Calculated properties

clean copper (111) surface, reaction Al(iBu)3 → C12H26Al* + H* (by C-H scission; Al(iBu)3 = triisobutylaluminium) at a full inhibitor layer of aniline (bound by aniline → C6H6N* + ½ H2; 5.4 per nm²), 1.48 nm² cell, gas at 10 Pa; transition-state theory on rev-vdW-DF2//r²SCAN+rVV10 (remark: not checked against measurements; a surface atom is drawn up, over an unknown barrier; an unconfirmed saddle; assumes that the H is carried off; other bonds change too; with estimated vibrations); log10(net TOF / s⁻¹) at 150 °C, without competing reactions: -17.9; log10(net TOF / s⁻¹) at 250 °C, without competing reactions: -14.9; log10(net TOF / s⁻¹) at 350 °C, without competing reactions: -12.9
amorphous HfO2 with 6.7 OH per nm², reaction [C7H7N]H* + Hf(NMe2)4 → [C7H7N]Hf(NMe2)3* + HNMe2 (Hf(NMe2)4 = tetrakis(dimethylamido)hafnium) at a full inhibitor layer of p-toluidine (bound by toluidine + OH* → C7H8N* + H2O; 4.2 per nm²), 1.19 nm² cell, gas at 10 Pa; transition-state theory on r²SCAN+rVV10 (remark: not checked against measurements; from a constrained structure, not a true saddle; one patch of a glass that a learned potential made; the final products' energy is unknown; with estimated vibrations); log10(net TOF / s⁻¹) at 150 °C, without competing reactions: -55.6; log10(net TOF / s⁻¹) at 250 °C, without competing reactions: -46.4; log10(net TOF / s⁻¹) at 350 °C, without competing reactions: -40.2
bare Ru(0001), reaction Hf(NMe2)4 → C8H23HfN4* + H* (by C-H scission; Hf(NMe2)4 = tetrakis(dimethylamido)hafnium) at a full inhibitor layer of phenol (bound by phenol → C6H5O* + ½ H2; 2.5 per nm²), 1.57 nm² cell, gas at 10 Pa; transition-state theory on rev-vdW-DF2//r²SCAN+rVV10 (remark: not checked against measurements; assumes that the H is carried off; with estimated vibrations); log10(net TOF / s⁻¹) at 150 °C, without competing reactions: -7.3; log10(net TOF / s⁻¹) at 250 °C, without competing reactions: -7.2; log10(net TOF / s⁻¹) at 350 °C, without competing reactions: -7.1
methylated amorphous SiO2 (a model of SiOCH), with 2.8 Si-CH3 and 1.4 OH per nm², carrying the product of O-H* + Ru(acac)2(CO)2 → O-Ru(acac)(CO)2* + Hacac, reaction Ru(acac)(CO)2* + H2 → RuH(CO)2* + Hacac, 1.45 nm² cell, gas at 10 Pa; transition-state theory on rev-vdW-DF2//r²SCAN+rVV10 (remark: not checked against measurements; one patch of a glass that a learned potential made; the slab may have a lower form); log10(net TOF / s⁻¹) at 150 °C, without competing reactions: -2.9; log10(net TOF / s⁻¹) at 250 °C, without competing reactions: -1.9; log10(net TOF / s⁻¹) at 350 °C, without competing reactions: -1.3; log10(net TOF / s⁻¹) at 450 °C, without competing reactions: -0.8
bare TiN(100) surface, reaction RuO4 → RuO3* + O* at a full inhibitor layer of benzaldehyde (bound by benzaldehyde → benzaldehyde*; 2.2 per nm²), less one molecule per cell,, 1.78 nm² cell, gas at 10 Pa; transition-state theory on optB88-vdW//r²SCAN+rVV10 (remark: not checked against measurements; from a constrained structure, not a true saddle; its electronic state is in doubt; other bonds change too; with estimated vibrations); log10(net TOF / s⁻¹) at 150 °C, without competing reactions: 4.3; log10(net TOF / s⁻¹) at 250 °C, without competing reactions: 4.3; log10(net TOF / s⁻¹) at 350 °C, without competing reactions: 4.2
bare W(110), reaction C6H9* + H2O → BuCCH + OH* at a full inhibitor layer of 1-hexyne (bound by BuCCH → C6H9* + ½ H2; 5.4 per nm²), 1.48 nm² cell, gas at 10 Pa; transition-state theory on optB88-vdW//r²SCAN+rVV10 (remark: r2SCAN+rVV10 missed its lab check on layers' densities and losses; the loss may only thin the layer; with estimated vibrations); log10(net TOF / s⁻¹) at 150 °C, without competing reactions: -28.0; log10(net TOF / s⁻¹) at 250 °C, without competing reactions: -18.8; log10(net TOF / s⁻¹) at 350 °C, without competing reactions: -13.7; log10(net TOF / s⁻¹) at 450 °C, without competing reactions: -10.8